First-principles data

crystal	symmetry	system	method	work function [eV]
Fe₂Hf₃Si₃	Cmcm, #63	(0 2 1)-oriented surface, terminated by HfFe over Si	r²SCAN	3.90
CaAl2Ge2	P-3m1	(0001) surface, ending in half a plane of Ca over Ge	r²SCAN	1.59
Al₃RuZr₂	P6₃/mmc, #194	(0001)-oriented surface, terminated by Zr over Ru	r²SCAN	3.96
Al₃Mn	I4/mmm, #139	(1 1 2)-oriented surface, terminated by Al3Mn over Al3Mn	r²SCAN	4.25
Sc₆AsS₄	Cmcm, #63	(0 0 1)-oriented surface, terminated by a half layer of ScAs over Sc	r²SCAN	3.33
Ca₂LiSi₃	Pnnm, #58	(1 0 0)-oriented surface, terminated by Ca over Si	r²SCAN	3.67
Gd₂Ba₃O₇	I4/mmm, #139	(1 0 1)-oriented surface, terminated by Ba over O	r²SCAN	3.21
Sn₂Au₇Rb₄	R3̄m, #166	(0001)-oriented surface, terminated by Rb over Sn	r²SCAN	2.64
spinel Cr₂CuSe₄	-	(1 1 0)-oriented surface, terminated by a half layer of Se over CuCrSe₂	r²SCAN	5.69
Sr4Fe3RuO12	P4/mmm	(100) surface, ending in half a plane of O over Sr2FeRuO2	r²SCAN	5.14
Al₄Ir₃Mn	Pmmm, #47	(0 1 1)-oriented surface, terminated by a half layer of MnAl over IrAl	r²SCAN	4.13
Ta₂Si	Pnma, #62	(2 1 0)-oriented surface, terminated by Si over Ta	r²SCAN	4.50
AlCo₂Si	Fm3̄m, #225	(1 1 1)-oriented surface, terminated by Al over Co	r²SCAN	4.38
Sc3IrGa3Si2	P-62m	(10-10) surface, ending in Sc over Si	r²SCAN	3.57
NiCo₄Sc₅	P4/mmm, #123	(0 0 1)-oriented surface, terminated by Ni over Sc	r²SCAN	4.18
Ga₅Y₃	Pnma, #62	(1 1 0)-oriented surface, terminated by Ga over a half layer of Ga, Ga and YGa	r²SCAN	4.15